Computed values

HSE06 on r2SCAN+rVV10 geometries gives a free-standing HfO2 slab (parent phase: non-polar orthorhombic Pbcn, orientation: (111), cation layers: 3) (indices in the a, b, c = 4.9, 5.7, 5.2 Å setting, adsorbate-free) (remark: this method missed its lab check; it may have no barrier to the lower form; only metastable; the k-mesh can miss a band edge) an ionisation energy from the bulk band edge (mean of both faces) of 8.57 eV.

one-shot HSE06 on r2SCAN+rVV10 orbitals and geometries predicts that a free-standing (110) film of 4 cation layers cut from monoclinic (P21/c) ZrO2 (bare) (remark: not checked against measurements; the k-mesh can miss a band edge) has an average ionization potential of the two surfaces of 6.96 eV, an EA (average of both surfaces) of 1.55 eV and a calculated band gap (counting any surface states) of 5.41 eV.

one-shot HSE06 on r2SCAN+rVV10 orbitals and geometries predicts that a freestanding (100)-oriented antipolar Pbca Hf0.5Zr0.5O2 thin film with a thickness of 6 cation layers (indexing cell: 10.0 × 5.2 × 5.1 Å, cation order: alternating Hf/Zr planes, H2O coverage: 3 per 27 Å² cell on each face) (remark: this method missed its lab check; some molecules are loosely bound and turn easily; sensitive to the arrangement of H; the k-mesh can miss a band edge) has an IE from the bulk valence band edge (higher-E_vac face) of 8.63 eV and a bulk-referenced IP of the surface with the lower vacuum energy of 7.25 eV.